Q: What does a mean-field microkinetic model on rev-vdW-DF2 (worse than guessing on published processes) give for thermal atomic layer deposition of Cu on Cu(111) using [CuCl]3 and CH<sub>3</sub>CH(CH<sub>3</sub>)OH (doses: 10 Pa for 2 s then 100 Pa for 10 s, with 5 s purges) (remark: this model missed its lab check; growth may be false or begin too cold, as the functionals may put it too far downhill; no growth of Cu)?
A: The net Cu loading per cycle at T = 100 °C is 0.00 atoms/nm², the net Cu loading per cycle at T = 200 °C is 0.00 atoms/nm², the net Cu loading per cycle at T = 300 °C is 0.00 atoms/nm² and the net Cu loading per cycle at T = 400 °C is 0.0054 atoms/nm².